Crystal & Symmetry & Case & Theory & Remark & Result \\
\hline
polar orthorhombic Hf$_{0.5}$Zr$_{0.5}$O$_2$(111) thin film (space group Pca2_1) with iridium (111) top and bottom electrodes shorted together & - & 6 cation planes thick, ordered alloy, fcc Ir strained to fit the film, abrupt single-domain model, polarization counted from cubic fluorite, with 1/2 F added for each outermost cation at its top interface, polarized away from the top interface, at the interface that the polarization points toward & r2SCAN+rVV10 & not checked against measurements & areal density of Hf(film)–Ir(electrode) contacts 13.3 per nm²; minimum d(Hf–Ir) across the interface (film Hf, electrode Ir) 2.96 Å; mean contact distance between the film's hafnium and the electrode's iridium atoms 3.29 Å \\
Rh(acac)(CO)$_2$* → Rh(acac)(CO)* + CO* on Rh(211) (B precoverage 11.2 nm⁻²) & - & 1.78 nm² cell, acac: acetylacetonate & harmonic transition-state theory on RPBE//rev-vdW-DF2 & the surface itself rearranges; may be too fast, as any rise to the separated fragments isn't counted & log10 k$_{fwd}$ (s⁻¹) at 200 °C 11.5; log10 k$_{fwd}$ (s⁻¹) at 300 °C 11.8; log10 k$_{fwd}$ (s⁻¹) at 400 °C 12.0; log10 of the reactive sticking probability at 300 °C 0.0 \\
ordered Hf$_{0.5}$Zr$_{0.5}$O$_2$ & Pc, No. 7 & ($\mathrm{Ga_{Hf}}$ + $\mathrm{N_{O}}$) complex, polar orthorhombic phase, Hf and Zr in alternate (001) planes, charge +3, spin 1/2, on the O site with 1 Hf and 2 Zr at a mean 2.11 Å, about C1 symmetry, nucleus: Hf with 7 O at 2.09 to 2.27 Å, 2.98 Å from the atom with the most spin & PBEsol on HSE06 geometries & - & Voronoi spin population of the atom 0.008 electrons \\
gaseous isobutene & - & C atom (bonded to 3 C), in the isolated-molecule limit & CCSD(T) with a fixed core hole on r2SCAN+rVV10 geometries & - & C 1s BE shift from C with 4 bonded H neighbors in CH$_4$ vapor -0.17 eV \\